Computed values

a free-standing (001) film of 2 cation layers cut from brookite (Pbca) TiO2 (indexed on a 9.2 × 5.4 × 5.1 Å cell, bare) was studied in r²SCAN+rVV10 (remark: not checked against measurements; the film left that phase as it relaxed, and what it became depends on the search; these methods wrongly put other TiO2 phases below rutile), where its energy relative to bulk rutile (P42/mnm) equals 726.6 meV per cation.